Relaxed structures from a DFT study of B substituting for Si at the metastable form of the coincidence interface of C54 TiSi2(001) with N-terminated TiN(111)

They can include metastable forms and reference structures, such as a clean host or a free molecule. Learned potentials proposed many of the starting structures, and made any amorphous part.

A slab (N76Si80Ti97, net moment 1.5 μB), relaxed in r2SCAN with the first 59 atoms held:
253
Lattice="11.873 4.1324 0 2.3153 12.3972 0 0 0 33.23" pbc="T T F"
Ti 6.681 12.847 12.448
Ti 1.513 0.639 12.522
Ti 5.979 2.877 12.541
Ti 7.616 5.262 12.514
Ti 4.733 5.464 12.549
Ti 12.098 7.407 12.549
Ti 9.21 7.651 12.517
Ti 6.356 7.856 12.505
Ti 3.435 8.077 12.505
Ti 7.928 10.238 12.548
Ti 5.11 10.427 12.481
Ti 3.102 3.053 12.57
Ti 10.534 5.026 12.566
Ti 1.791 5.681 12.616
Ti 10.799 10.035 12.579
Ti 2.23 10.663 12.608
Ti 12.423 12.433 12.615
Ti 9.538 12.677 12.582
Ti 11.206 15.053 12.567
N 4.486 2.087 13.59
N 1.609 2.26 13.645
N 10.602 6.675 13.614
N 7.726 6.929 13.596
N 1.984 7.333 13.628
N 6.113 4.529 13.705
N 6.452 9.472 13.668
N 5.291 12.108 13.702
N 9.004 4.4 13.827
N 9.258 9.31 13.815
N 3.703 9.65 13.781
N 10.833 11.763 13.75
N 7.948 11.984 13.769
N 2.391 12.278 13.806
N 9.711 14.342 13.759
N 12.093 9.033 13.856
N 12.606 14.183 13.867
N 3.217 4.712 14.22
N 4.814 7.095 14.188
Si 4.128 8.533 15.147
Ti 4.155 11.219 15.131
Si 6.618 12.36 15.052
Ti 9.077 11.016 15.167
Si 8.97 5.514 15.3
Ti 6.744 7.011 15.324
Ti 11.276 15.274 15.314
Si 1.839 1.852 15.378
Ti 4.311 2.91 15.352
Si 6.627 4.293 15.409
Si 4.253 5.746 15.351
Ti 11.431 7.12 15.373
Si 9.136 8.355 15.383
Si 6.536 9.832 15.397
Si 11.361 12.067 15.446
Si 13.204 13.62 15.448
Si 9.004 14.188 15.393
Si 11.645 4.557 15.455
Ti 1.834 7.019 15.526
Si 11.561 9.672 15.485
Si 1.997 4.238 15.583
N 4.492 2.131 6.512
N 1.606 2.35 6.519
N 8.991 4.295 6.523
N 6.107 4.516 6.523
N 3.222 4.738 6.53
N 10.604 6.695 6.522
N 7.722 6.906 6.512
N 4.834 7.121 6.518
N 1.954 7.342 6.543
N 12.217 9.093 6.538
N 9.342 9.304 6.518
N 6.456 9.517 6.503
N 3.566 9.732 6.517
N 10.96 11.694 6.539
N 8.079 11.915 6.509
N 5.188 12.133 6.5
N 2.306 12.348 6.519
N 12.568 14.083 6.536
N 9.697 14.304 6.526
Ti 2.987 1.401 7.331
Ti 11.981 5.747 7.349
Ti 9.1 5.964 7.343
Ti 6.218 6.186 7.342
Ti 7.836 8.576 7.332
Ti 4.951 8.792 7.333
Ti 9.45 10.969 7.347
Ti 6.569 11.188 7.317
Ti 3.688 11.401 7.332
Ti 8.185 13.583 7.337
Ti 7.484 3.575 7.351
Ti 4.6 3.795 7.351
Ti 1.721 4.011 7.361
Ti 3.334 6.402 7.363
Ti 10.717 8.356 7.354
Ti 2.071 9.008 7.37
Ti 12.33 10.752 7.383
Ti 11.067 13.358 7.368
Ti 12.682 15.75 7.355
N 1.493 0.676 8.874
N 5.998 2.849 8.875
N 3.105 3.077 8.881
N 10.494 5.024 8.886
N 7.62 5.236 8.879
N 4.72 5.457 8.894
N 1.838 5.677 8.906
N 12.101 7.426 8.885
N 9.222 7.637 8.881
N 6.335 7.842 8.867
N 3.453 8.063 8.886
N 10.834 10.031 8.91
N 7.962 10.245 8.867
N 5.07 10.464 8.857
N 2.19 10.673 8.89
N 12.447 12.419 8.912
N 9.58 12.639 8.891
N 6.693 12.863 8.865
N 11.199 15.027 8.9
Ti 4.495 2.157 10.019
Ti 1.605 2.348 10.043
Ti 9 4.295 10.035
Ti 10.61 6.686 10.038
Ti 7.711 6.892 10.023
Ti 4.83 7.116 10.023
Ti 9.339 9.3 10.03
Ti 6.451 9.513 10.016
Ti 3.571 9.724 10.036
Ti 8.079 11.912 10.008
Ti 5.182 12.124 9.986
Ti 9.697 14.315 10.037
Ti 6.108 4.52 10.07
Ti 3.227 4.74 10.069
Ti 1.956 7.326 10.095
Ti 12.222 9.088 10.064
Ti 10.96 11.697 10.091
Ti 2.312 12.333 10.059
Ti 12.584 14.076 10.069
N 6.578 11.177 11.228
N 2.993 1.411 11.26
N 7.504 3.576 11.299
N 4.599 3.806 11.309
N 1.727 4.014 11.32
N 12.001 5.738 11.29
N 9.12 5.966 11.294
N 6.207 6.177 11.291
N 3.331 6.391 11.327
N 10.719 8.375 11.299
N 7.827 8.576 11.267
N 4.96 8.772 11.256
N 2.069 9.005 11.328
N 9.433 10.984 11.322
N 3.706 11.385 11.295
N 11.064 13.375 11.332
N 8.192 13.595 11.264
N 12.706 15.745 11.328
N 12.322 10.753 11.353
Ti 3.023 9.062 17.377
Ti 7.816 9.075 17.438
Si 7.786 11.809 17.421
Ti 10.166 13.2 17.437
Ti 5.477 13.25 17.377
Si 7.788 3.542 17.546
Ti 5.462 4.985 17.487
Ti 10.212 4.961 17.46
Si 5.427 7.72 17.483
Si 10.205 10.429 17.537
Si 5.454 10.578 17.471
Si 3.005 11.786 17.457
Si 12.569 14.681 17.522
Si 5.507 2.243 17.582
Si 0.787 2.273 17.618
Si 3.118 3.586 17.596
Si 3.148 6.327 17.561
Si 7.911 6.377 17.555
Si 10.187 7.674 17.586
Ti 12.63 9.088 17.648
Si 12.508 11.762 17.691
Ti 0.725 0.79 19.64
Si 3.13 2.187 19.647
Si 10.144 3.603 19.637
Si 5.513 6.38 19.623
Si 3.035 7.732 19.615
Si 7.829 7.703 19.645
Ti 5.448 9.117 19.595
Si 3.116 10.47 19.567
Si 7.866 10.494 19.592
Si 10.147 11.81 19.632
Si 5.387 11.854 19.596
Si 0.7 3.545 19.743
Si 5.448 3.558 19.677
Ti 3.112 4.967 19.705
Ti 7.841 4.955 19.675
Si 10.242 6.339 19.66
Ti 10.208 9.087 19.713
Si 12.603 10.482 19.747
Ti 7.8 13.201 19.651
Ti 12.555 13.251 19.674
Si 10.202 14.602 19.656
Ti 4.251 7.017 21.732
Si 6.655 8.419 21.724
Si 4.227 9.813 21.738
Ti 6.607 11.145 21.726
Ti 13.747 15.271 21.66
Si 4.257 1.519 21.793
Ti 1.934 2.859 21.84
Ti 6.691 2.904 21.828
Si 4.32 4.246 21.847
Si 9.085 4.314 21.811
Si 6.593 5.632 21.785
Si 1.878 5.664 21.824
Si 11.403 5.665 21.761
Ti 9.035 7.03 21.817
Si 1.911 8.41 21.802
Ti 11.357 11.165 21.822
Si 4.281 12.543 21.801
Si 9.05 12.533 21.796
Si 11.32 13.856 21.829
Si 11.413 8.453 21.865
Si 8.966 9.756 21.867
Si 11.462 4.208 23.717
Si 4.252 8.419 23.737
Si 13.676 14.03 23.815
Si 1.761 4.349 23.885
Si 4.354 5.671 23.854
Ti 6.581 7.086 23.886
Si 6.803 9.746 23.86
Si 6.579 12.494 23.851
Si 8.71 13.779 23.881
Ti 11.363 15.285 23.916
Si 6.876 4.476 23.993
Ti 1.98 7.062 24.02
Ti 11.379 7.057 23.979
Si 8.882 8.391 23.97
Si 11.577 9.828 23.971
Ti 4.271 11.134 24.005
Si 11.601 12.489 24.008
Si 1.782 1.385 24.068
Ti 4.188 2.918 24.06
Si 9.131 5.643 24.107
Ti 8.993 11.153 24.063
Si 3.032 9.009 25.683
Si 10.193 9.192 25.716
Si 10.072 12.99 25.678
Si 2.957 5.259 25.796
Si 5.524 8.745 25.762
Ti 6.524 2.819 25.929
Ti 10.919 4.987 25.9
Si 6.476 10.991 25.907
Si 1.668 2.984 26.014
Ti 5.63 5.295 25.971
Ti 5.684 13.413 25.985
Ti 12.407 14.169 26.001
Si 8.525 4.287 26.175
Si 4.173 3.324 26.736
Si 11.287 7.371 26.69

A slab (BN76Si79Ti97, net moment 1.2 μB), relaxed in r2SCAN with the first 59 atoms held:
253
Lattice="11.873 4.1324 0 2.3153 12.3972 0 0 0 33.23" pbc="T T F"
Ti 6.681 12.847 12.448
Ti 1.513 0.639 12.522
Ti 5.979 2.877 12.541
Ti 7.616 5.262 12.514
Ti 4.733 5.464 12.549
Ti 12.098 7.407 12.549
Ti 9.21 7.651 12.517
Ti 6.356 7.856 12.505
Ti 3.435 8.077 12.505
Ti 7.928 10.238 12.548
Ti 5.11 10.427 12.481
Ti 3.102 3.053 12.57
Ti 10.534 5.026 12.566
Ti 1.791 5.681 12.616
Ti 10.799 10.035 12.579
Ti 2.23 10.663 12.608
Ti 12.423 12.433 12.615
Ti 9.538 12.677 12.582
Ti 11.206 15.053 12.567
N 4.486 2.087 13.59
N 1.609 2.26 13.645
N 10.602 6.675 13.614
N 7.726 6.929 13.596
N 1.984 7.333 13.628
N 6.113 4.529 13.705
N 6.452 9.472 13.668
N 5.291 12.108 13.702
N 9.004 4.4 13.827
N 9.258 9.31 13.815
N 3.703 9.65 13.781
N 10.833 11.763 13.75
N 7.948 11.984 13.769
N 2.391 12.278 13.806
N 9.711 14.342 13.759
N 12.093 9.033 13.856
N 12.606 14.183 13.867
N 3.217 4.712 14.22
N 4.814 7.095 14.188
Si 4.128 8.533 15.147
Ti 4.155 11.219 15.131
Si 6.618 12.36 15.052
Ti 9.077 11.016 15.167
Si 8.97 5.514 15.3
Ti 6.744 7.011 15.324
Ti 11.276 15.274 15.314
Si 1.839 1.852 15.378
Ti 4.311 2.91 15.352
Si 6.627 4.293 15.409
Si 4.253 5.746 15.351
Ti 11.431 7.12 15.373
Si 9.136 8.355 15.383
Si 6.536 9.832 15.397
Si 11.361 12.067 15.446
Si 13.204 13.62 15.448
Si 9.004 14.188 15.393
Si 11.645 4.557 15.455
Ti 1.834 7.019 15.526
Si 11.561 9.672 15.485
Si 1.997 4.238 15.583
N 4.492 2.131 6.512
N 1.606 2.35 6.52
N 8.991 4.295 6.523
N 6.107 4.515 6.523
N 3.222 4.738 6.53
N 10.604 6.694 6.522
N 7.722 6.906 6.512
N 4.834 7.121 6.518
N 1.954 7.342 6.543
N 12.217 9.093 6.538
N 9.342 9.304 6.518
N 6.455 9.517 6.503
N 3.566 9.732 6.517
N 10.96 11.694 6.539
N 8.079 11.915 6.509
N 5.188 12.133 6.5
N 2.306 12.348 6.519
N 12.568 14.083 6.536
N 9.697 14.304 6.526
Ti 2.987 1.401 7.331
Ti 11.981 5.747 7.349
Ti 9.1 5.964 7.343
Ti 6.218 6.186 7.342
Ti 7.836 8.576 7.332
Ti 4.951 8.792 7.333
Ti 9.45 10.969 7.347
Ti 6.569 11.188 7.317
Ti 3.688 11.401 7.332
Ti 8.185 13.583 7.337
Ti 7.483 3.575 7.351
Ti 4.6 3.794 7.351
Ti 1.721 4.011 7.361
Ti 3.334 6.402 7.363
Ti 10.717 8.356 7.354
Ti 2.071 9.008 7.37
Ti 12.329 10.751 7.383
Ti 11.067 13.358 7.368
Ti 12.682 15.75 7.356
N 1.493 0.676 8.874
N 5.998 2.849 8.876
N 3.105 3.077 8.881
N 10.494 5.024 8.887
N 7.62 5.236 8.879
N 4.72 5.457 8.894
N 1.838 5.677 8.906
N 12.101 7.426 8.885
N 9.222 7.636 8.881
N 6.335 7.842 8.867
N 3.453 8.063 8.886
N 10.834 10.031 8.911
N 7.962 10.245 8.867
N 5.07 10.464 8.857
N 2.19 10.673 8.89
N 12.447 12.419 8.912
N 9.579 12.639 8.891
N 6.693 12.862 8.865
N 11.199 15.027 8.9
Ti 4.495 2.157 10.019
Ti 1.605 2.348 10.042
Ti 9 4.295 10.035
Ti 10.61 6.686 10.038
Ti 7.711 6.893 10.024
Ti 4.83 7.116 10.024
Ti 9.339 9.3 10.03
Ti 6.451 9.513 10.016
Ti 3.571 9.724 10.036
Ti 8.079 11.912 10.008
Ti 5.183 12.124 9.986
Ti 9.697 14.315 10.037
Ti 6.108 4.52 10.07
Ti 3.228 4.74 10.069
Ti 1.956 7.326 10.096
Ti 12.222 9.088 10.064
Ti 10.96 11.697 10.091
Ti 2.311 12.333 10.059
Ti 12.584 14.076 10.069
N 6.578 11.177 11.228
N 2.993 1.411 11.26
N 7.504 3.575 11.299
N 4.599 3.806 11.309
N 1.728 4.014 11.32
N 12.001 5.738 11.29
N 9.12 5.966 11.294
N 6.207 6.177 11.291
N 3.331 6.391 11.328
N 10.718 8.375 11.299
N 7.827 8.577 11.268
N 4.96 8.772 11.255
N 2.068 9.005 11.328
N 9.433 10.984 11.322
N 3.706 11.385 11.295
N 11.064 13.375 11.333
N 8.192 13.595 11.264
N 12.706 15.745 11.328
N 12.322 10.753 11.353
Ti 3.026 9.067 17.396
Ti 7.819 9.081 17.439
Si 7.784 11.804 17.415
Ti 5.475 13.248 17.387
Ti 10.166 13.195 17.427
Si 7.792 3.539 17.532
Ti 5.464 4.999 17.478
Ti 10.216 4.954 17.465
Si 7.91 6.381 17.544
Si 5.429 7.729 17.491
Si 10.208 10.431 17.532
Si 5.457 10.581 17.487
Si 3.008 11.784 17.478
Si 12.575 14.674 17.523
Si 5.499 2.248 17.566
Si 0.781 2.264 17.616
Si 3.126 3.605 17.588
Si 3.149 6.34 17.565
Si 10.189 7.666 17.581
Ti 12.63 9.092 17.648
Si 12.508 11.758 17.697
Si 3.086 2.203 19.615
Si 5.43 3.58 19.635
Si 10.178 3.58 19.648
Ti 7.842 4.945 19.646
Si 5.5 6.388 19.63
Si 3.03 7.724 19.64
Si 7.82 7.708 19.626
Ti 5.444 9.115 19.617
Si 3.125 10.474 19.618
Si 7.853 10.498 19.61
Si 5.407 11.848 19.63
Si 10.157 11.809 19.628
Ti 7.808 13.209 19.62
Si 10.228 14.584 19.62
Ti 0.731 0.793 19.666
Si 0.689 3.547 19.722
Ti 3.089 4.981 19.706
Si 10.258 6.327 19.658
Ti 10.201 9.081 19.691
Ti 12.566 13.246 19.681
Si 12.603 10.484 19.766
Si 4.282 1.624 21.68
Ti 6.698 2.911 21.726
Si 6.608 5.608 21.744
Si 6.678 8.391 21.729
Ti 13.76 15.306 21.737
Ti 1.918 2.913 21.825
Si 4.308 4.29 21.824
Si 9.086 4.28 21.767
Si 11.401 5.62 21.814
Ti 4.246 7.016 21.773
Ti 9.042 7.029 21.771
Si 1.913 8.425 21.837
Si 11.414 8.419 21.826
Si 8.95 9.728 21.824
Si 4.234 9.779 21.783
Ti 6.627 11.135 21.8
Ti 11.342 11.158 21.842
Si 9.029 12.544 21.769
Si 4.277 12.573 21.825
Si 11.329 13.872 21.819
Si 1.871 5.648 21.883
Si 6.721 12.8 23.701
Si 8.898 13.958 23.819
Si 2.029 1.566 23.925
Si 11.359 4.203 23.943
Si 4.394 5.64 23.874
Si 8.978 5.646 23.891
Ti 6.645 6.964 23.862
Ti 11.382 6.961 23.94
Si 4.366 8.37 23.852
Si 13.634 14.025 23.866
Ti 11.329 15.297 23.948
Ti 4.312 2.939 24.004
Si 6.712 4.232 23.989
Si 1.668 4.385 23.962
Ti 1.933 7.064 24.026
Si 9.045 8.374 23.99
Si 6.786 9.444 23.99
Si 11.283 9.649 23.954
Ti 4.276 11.183 23.952
Ti 8.918 11.151 23.957
Si 11.568 12.492 24.005
B 6.582 11.193 24.784
Si 3.02 5.086 25.742
Si 3.169 9.254 25.685
Si 10.001 12.834 25.666
Si 0.865 0.803 25.809
Ti 5.684 12.989 25.941
Ti 10.265 5.275 25.984
Si 8.13 6.565 25.956
Ti 12.296 14.079 26.015
Ti 6.355 2.544 26.124
Ti 5.643 5.223 26.083
Si 5.559 7.889 26.068
Si 5.465 10.395 26.301
Si 8.223 3.999 26.359
Si 3.98 3.092 26.636

A slab (N76Si80Ti97, net moment 1 μB), relaxed in r2SCAN with the first 59 atoms held:
253
Lattice="11.873 4.1324 0 2.3153 12.3972 0 0 0 33.23" pbc="T T F"
Ti 6.681 12.847 12.448
Ti 1.513 0.639 12.522
Ti 5.979 2.877 12.541
Ti 7.616 5.262 12.514
Ti 4.733 5.464 12.549
Ti 12.098 7.407 12.549
Ti 9.21 7.651 12.517
Ti 6.356 7.856 12.505
Ti 3.435 8.077 12.505
Ti 7.928 10.238 12.548
Ti 5.11 10.427 12.481
Ti 3.102 3.053 12.57
Ti 10.534 5.026 12.566
Ti 1.791 5.681 12.616
Ti 10.799 10.035 12.579
Ti 2.23 10.663 12.608
Ti 12.423 12.433 12.615
Ti 9.538 12.677 12.582
Ti 11.206 15.053 12.567
N 4.486 2.087 13.59
N 1.609 2.26 13.645
N 10.602 6.675 13.614
N 7.726 6.929 13.596
N 1.984 7.333 13.628
N 6.113 4.529 13.705
N 6.452 9.472 13.668
N 5.291 12.108 13.702
N 9.004 4.4 13.827
N 9.258 9.31 13.815
N 3.703 9.65 13.781
N 10.833 11.763 13.75
N 7.948 11.984 13.769
N 2.391 12.278 13.806
N 9.711 14.342 13.759
N 12.093 9.033 13.856
N 12.606 14.183 13.867
N 3.217 4.712 14.22
N 4.814 7.095 14.188
Si 4.128 8.533 15.147
Ti 4.155 11.219 15.131
Si 6.618 12.36 15.052
Ti 9.077 11.016 15.167
Si 8.97 5.514 15.3
Ti 6.744 7.011 15.324
Ti 11.276 15.274 15.314
Si 1.839 1.852 15.378
Ti 4.311 2.91 15.352
Si 6.627 4.293 15.409
Si 4.253 5.746 15.351
Ti 11.431 7.12 15.373
Si 9.136 8.355 15.383
Si 6.536 9.832 15.397
Si 11.361 12.067 15.446
Si 13.204 13.62 15.448
Si 9.004 14.188 15.393
Si 11.645 4.557 15.455
Ti 1.834 7.019 15.526
Si 11.561 9.672 15.485
Si 1.997 4.238 15.583
N 4.492 2.131 6.512
N 1.606 2.35 6.52
N 8.991 4.295 6.523
N 6.107 4.516 6.523
N 3.222 4.738 6.531
N 10.604 6.695 6.522
N 7.722 6.906 6.512
N 4.834 7.121 6.518
N 1.954 7.342 6.543
N 12.217 9.093 6.538
N 9.342 9.304 6.518
N 6.456 9.517 6.503
N 3.566 9.732 6.517
N 10.96 11.694 6.539
N 8.079 11.915 6.509
N 5.188 12.133 6.5
N 2.306 12.348 6.519
N 12.568 14.083 6.536
N 9.697 14.304 6.526
Ti 2.987 1.401 7.331
Ti 11.981 5.747 7.349
Ti 9.1 5.964 7.343
Ti 6.218 6.186 7.342
Ti 7.836 8.576 7.332
Ti 4.951 8.792 7.333
Ti 9.45 10.969 7.347
Ti 6.569 11.188 7.317
Ti 3.688 11.401 7.332
Ti 8.185 13.583 7.337
Ti 7.484 3.575 7.351
Ti 4.6 3.794 7.351
Ti 1.721 4.011 7.361
Ti 3.334 6.402 7.363
Ti 10.717 8.356 7.354
Ti 2.071 9.008 7.37
Ti 12.329 10.752 7.383
Ti 11.067 13.358 7.368
Ti 12.682 15.75 7.356
N 1.493 0.676 8.874
N 5.998 2.849 8.876
N 3.105 3.077 8.881
N 10.495 5.024 8.886
N 7.62 5.236 8.88
N 4.72 5.457 8.894
N 1.838 5.677 8.906
N 12.101 7.426 8.886
N 9.222 7.636 8.881
N 6.335 7.842 8.867
N 3.453 8.063 8.886
N 10.834 10.031 8.911
N 7.962 10.245 8.868
N 5.07 10.464 8.858
N 2.19 10.673 8.89
N 12.447 12.419 8.912
N 9.579 12.639 8.891
N 6.693 12.863 8.865
N 11.199 15.027 8.9
Ti 4.495 2.157 10.019
Ti 1.605 2.348 10.042
Ti 9 4.295 10.035
Ti 10.609 6.686 10.038
Ti 7.712 6.892 10.024
Ti 4.83 7.116 10.024
Ti 9.339 9.3 10.03
Ti 6.451 9.513 10.016
Ti 3.571 9.724 10.036
Ti 8.079 11.912 10.008
Ti 5.183 12.124 9.986
Ti 9.698 14.315 10.037
Ti 6.108 4.52 10.07
Ti 3.228 4.74 10.069
Ti 1.956 7.326 10.096
Ti 12.222 9.089 10.065
Ti 10.96 11.697 10.091
Ti 2.311 12.333 10.06
Ti 12.584 14.076 10.069
N 6.578 11.177 11.228
N 2.993 1.411 11.26
N 7.504 3.575 11.299
N 4.599 3.806 11.309
N 1.728 4.014 11.32
N 12.001 5.738 11.29
N 9.12 5.966 11.294
N 6.207 6.178 11.291
N 3.331 6.391 11.328
N 10.719 8.376 11.299
N 7.827 8.577 11.268
N 4.96 8.772 11.256
N 2.069 9.005 11.328
N 9.433 10.984 11.322
N 3.706 11.385 11.295
N 11.063 13.375 11.332
N 8.192 13.595 11.264
N 12.706 15.745 11.328
N 12.323 10.753 11.353
Ti 3.023 9.068 17.395
Ti 7.818 9.077 17.419
Si 7.785 11.814 17.414
Ti 10.167 13.195 17.435
Ti 5.476 13.256 17.376
Si 7.787 3.53 17.541
Ti 10.212 4.949 17.463
Ti 5.46 4.991 17.484
Si 7.905 6.376 17.538
Si 5.429 7.724 17.484
Si 10.205 10.435 17.532
Si 5.451 10.587 17.469
Si 3.003 11.786 17.474
Si 12.572 14.67 17.529
Si 5.504 2.245 17.579
Si 0.788 2.268 17.617
Si 3.118 3.591 17.6
Si 3.145 6.335 17.569
Si 10.19 7.663 17.576
Ti 12.629 9.09 17.651
Si 12.509 11.76 17.702
Ti 7.847 4.95 19.649
Si 10.268 6.325 19.647
Si 5.488 6.384 19.629
Si 3.024 7.728 19.64
Si 7.816 7.713 19.598
Ti 5.427 9.127 19.591
Si 3.106 10.479 19.619
Si 7.862 10.486 19.565
Si 10.162 11.808 19.643
Si 5.375 11.864 19.586
Ti 7.802 13.201 19.644
Si 10.216 14.588 19.648
Ti 0.726 0.797 19.663
Si 3.135 2.188 19.654
Si 0.695 3.544 19.732
Si 5.44 3.57 19.661
Si 10.167 3.578 19.655
Ti 3.093 4.973 19.714
Ti 10.208 9.08 19.687
Ti 12.554 13.247 19.694
Si 12.601 10.483 19.769
Si 6.599 5.61 21.728
Ti 9.027 7.035 21.726
Si 6.671 8.435 21.682
Ti 6.624 11.155 21.68
Si 4.29 1.504 21.801
Ti 1.938 2.905 21.826
Ti 6.68 2.882 21.778
Si 4.31 4.268 21.849
Si 9.071 4.282 21.784
Si 11.401 5.625 21.807
Ti 4.251 7.04 21.769
Si 1.91 8.429 21.84
Si 11.4 8.432 21.84
Si 4.228 9.795 21.773
Si 8.959 9.76 21.81
Si 4.274 12.55 21.821
Si 9.04 12.518 21.801
Si 11.307 13.867 21.848
Ti 13.754 15.317 21.751
Si 1.882 5.655 21.875
Ti 11.351 11.152 21.86
Ti 6.587 7.021 23.793
Si 6.646 9.722 23.83
Si 6.628 12.414 23.846
Si 2.058 1.525 23.912
Si 1.763 4.364 23.934
Si 4.374 5.669 23.875
Si 8.957 5.694 23.876
Ti 11.366 6.996 23.923
Si 4.382 8.418 23.888
Si 8.783 8.39 23.876
Si 8.746 13.815 23.877
Si 13.628 14.02 23.859
Ti 4.289 2.935 24.043
Si 11.301 4.232 23.971
Si 6.72 4.322 23.976
Ti 1.94 7.068 24.04
Si 11.464 9.674 24.022
Ti 8.969 11.084 24.041
Ti 4.235 11.169 23.996
Si 11.553 12.479 24.027
Ti 11.304 15.309 23.976
Si 10.167 8.518 25.74
Si 3.052 9.059 25.682
Si 10.009 12.885 25.701
Si 0.835 0.724 25.768
Si 3.04 5.098 25.751
Si 7.993 6.756 25.885
Si 6.193 10.664 25.906
Ti 10.282 5.645 25.997
Ti 5.676 13.184 25.981
Ti 12.344 14.063 26.014
Ti 6.455 2.681 26.07
Ti 5.67 5.321 26.086
Si 5.695 8.06 26.063
Si 8.305 4.193 26.338
Si 4.103 3.198 26.713
